{"formula": "ZrCoSi3", "sg": "Cmmm", "case": "(100) surface, 5.7 Å film", "xc": "DFT (LDA)", "density of states within about 0.2 eV of the Fermi energy [states/eV per atom]": 0.796}
{"formula": "InGa₂N₂As", "sg": "Imm2, orthorhombic", "xc": "DFT-r2SCAN", "density of states within about 0.2 eV of the Fermi energy [states/eV per atom]": 0.102}
{"formula": "FeB-type zirconium monosilicide", "xc": "DFT-HSE06", "density of states within about 0.2 eV of the Fermi energy [states/eV per atom]": 0.195}
{"formula": "InBiO₂", "case": "slab cut parallel to the (101̄0) plane, around 9 Å in thickness, indices relative to the ordered structure's axes, outermost Bi exchanged for Au", "xc": "DFT-PBEsol", "remark": "doubtful", "density of states within about 0.2 eV of the Fermi energy [states/eV per atom]": 0.162}
{"formula": "VRuIrGa(110) surface", "sg": "F4̄3m, cubic", "case": "8.5 Å thick", "xc": "DFT-r2SCAN", "density of states within about 0.2 eV of the Fermi energy [states/eV per atom]": 0.511, "spin polarisation of the electronic states near the Fermi level [%]": 14.29, "highest spin magnetic moment among all atomic sites [Bohr magnetons]": 0.833}
{"formula": "MgHf₂Ni₂", "case": "slab cut parallel to the (100) plane, around 7 Å in thickness, indices relative to the ordered structure's axes, outermost Hf exchanged for Sc", "xc": "DFT-HSE06", "density of states within about 0.2 eV of the Fermi energy [states/eV per atom]": 0.540}
{"formula": "Cd4SnSe5", "sg": "I4/mmm", "case": "(100) surface, 6.0 Å film", "xc": "EV93", "remark": "doubtful", "density of states within about 0.2 eV of the Fermi energy [states/eV per atom]": 0.283}
{"formula": "Mg4Y5Zn", "sg": "P4/mmm", "xc": "DFT (LDA)", "density of states within about 0.2 eV of the Fermi energy [states/eV per atom]": 1.254}
{"formula": "Ta4NbC4", "sg": "I4/m", "xc": "r2SCAN+SOC", "density of states within about 0.2 eV of the Fermi energy [states/eV per atom]": 0.325}
{"formula": "Au4Si", "sg": "C2221", "case": "(100) surface, 11.7 Å film", "xc": "DFT-r2SCAN", "density of states within about 0.2 eV of the Fermi energy [states/eV per atom]": 0.197}
{"formula": "TaNb₇(100) surface", "sg": "I4/mmm, tetragonal", "case": "11.6 Å thick", "xc": "BEEF-vdW", "density of states within about 0.2 eV of the Fermi energy [states/eV per atom]": 1.450}
{"formula": "Nb5Pd2", "sg": "I4/mmm", "xc": "DFT-r2SCAN", "density of states within about 0.2 eV of the Fermi energy [states/eV per atom]": 0.862}
{"formula": "Mn₂Co₃Al(010) surface", "sg": "Cmmm, orthorhombic", "case": "5.9 Å thick", "xc": "DFT-HSE06", "density of states within about 0.2 eV of the Fermi energy [states/eV per atom]": 0.261, "spin polarisation of the electronic states near the Fermi level [%]": 17.94, "highest spin magnetic moment among all atomic sites [Bohr magnetons]": 3.882}
{"formula": "MoPtPd", "case": "slab cut parallel to the (110) plane, around 11 Å in thickness, indices relative to the ordered structure's axes, outermost Pd exchanged for Au", "xc": "DFT-r2SCAN", "density of states within about 0.2 eV of the Fermi energy [states/eV per atom]": 0.647}
{"formula": "Sc₃TeSe(010) surface", "sg": "P2₁/m, monoclinic", "case": "3.9 Å thick", "xc": "DFT-r2SCAN", "density of states within about 0.2 eV of the Fermi energy [states/eV per atom]": 0.957}
{"formula": "CaFeNiAs₂", "case": "slab cut parallel to the (100) plane, thickness ≈ 8 Å, Bi substituted for the outermost As", "xc": "DFT-r2SCAN", "density of states within about 0.2 eV of the Fermi energy [states/eV per atom]": 0.396, "spin polarisation of the electronic states near the Fermi level [%]": -10.00, "highest spin magnetic moment among all atomic sites [Bohr magnetons]": 2.831}